[r²SCAN] MgGeAs2 (I-42d), In substituting for Ge, 1 in 8: lattice parameter a = 5.944 Å, unit-cell parameter c = 11.32 Å, average distance from the dopant site to its 4 nearest neighbors = 2.616 Å, change in average atomic volume = 1.499 %
[r²SCAN] (11-20)-oriented FeLa2O6Sn surface (R-3), 8.7 Å film (remark: not the ground state): net spin moment = 0.47 μB/atom
[GFN1-xTB (tight binding)] B3N2As (P3m1), neutral N vacancy (site 3 of 4), 48-atom cell: mean density of states in a window of roughly ±0.4 eV centred on EF = 0.063 states/eV per atom
[r2SCAN+SOC] GaRh7 (Fm-3m), Sn_Ga, 1 in 4: mean density of states in a window of roughly ±0.4 eV centred on EF = 1.002 states/eV per atom
[PBEsol] GeO5SrZr (C2/c), Sn_Zr, 1 in 4: substitution energy E_sub = 5.15 eV
[HSE06] Nb2O2F3 (C2/c), (001) surface, 5.4 Å film (remark: doubtful: it includes the strain energy of another functional's geometry): surface energy σ = 1.11 J/m^2
[HSE06] L12 InPt3 (Pm-3m), Fe_In, 1 in 8 (remark: doubtful): substitution energy E_sub = 0.22 eV
[HSE06] AuC3V4 (P63/mmc): heat of formation = -0.55 eV/atom
[WC] AlGaPSb (Pm), Zn_Al (site 1 of 3), 1 in 12 (remark: doubtful: it includes the strain energy of another functional's geometry): substitution energy E_sub = 0.80 eV
[v2-sregTM] AgAl3Ti2 (Cmmm): mean density of states in a window of roughly ±0.2 eV centred on EF = 0.478 states/eV per atom
[r2SCAN+rVV10] MnPdO4, N substituting for O (next to 2 Mn and 1 Pd) in a sheet, 1 in 24 (remark: not the ground state; doubtful): calculated maximum bandgap in the neighbourhood of the Fermi energy = 1.185 eV, calculated HOMO-LUMO energy gap ΔEHL = 1.185 eV
[r²SCAN] C2N3Nb2Ti3 (I4/mmm), B_N (next to 2 Nb and 4 Ti), 1 in 15: substitution energy E_sub = 1.68 eV
[HSE06] Pb4S5Sn (R-3m) (remark: doubtful: it includes the strain energy of another functional's geometry): heat of formation = -0.50 eV/atom
[HSE06] Ba3MgO (Pm-3m): mean density of states in a window of roughly ±0.4 eV centred on EF = 0.769 states/eV per atom, arithmetic mean of the Voigt and Reuss shear moduli = 7.27 GPa, Young's modulus (Voigt–Reuss–Hill average) = 20.02 GPa, single-crystal elastic constant C11 = 27.91 GPa, single-crystal elastic constant C12 = 26.67 GPa, single-crystal elastic constant C44 = 21.36 GPa
[MS1] (010)-oriented GeN2OSi surface (Cc), 11.3 Å film: electron affinity = 3.75 eV
[LDA] BiInTe3 (P21/m), sheet, 1 layer: electron affinity = 4.93 eV